Calculated properties

Calculations on CaTiSe3 (Pm-3m) with GGA-PBEsol yield a formation energy per atom of -1.1 eV/atom.
Calculations on PbCu4SiS4Se2 (Cm, #8) with PET-MAD-S 1.6 (machine-learned potential) yield a formation energy per atom of -0.4 eV/atom.
Calculations on ZnPb3Se4 (P-43m, #215) with LDA yield a formation energy per atom of -0.3 eV/atom.
With MACE-MPA-0 (machine-learned potential), we obtain for Sb2STe2 (C2/m) (remark: doubtful: it includes the strain energy of another functional's geometry) a formation energy per atom of 0.0 eV/atom.
Calculations on TaCa2O4 (I4/mmm, #139) with r²SCAN yield a formation energy per atom of -3.1 eV/atom.
With mBEEF, we obtain for ReMo3S6Te2 (Cm, #8) (remark: doubtful: it includes the strain energy of another functional's geometry) a formation energy per atom of -0.5 eV/atom.
With r²SCAN, we obtain for AuPt2Te6 (P-31m, #162) a formation energy per atom of -0.3 eV/atom.
With GGA-PBEsol, we obtain for Sn2LaCsO6 (P4/mmm, #123) a formation energy per atom of -2.2 eV/atom.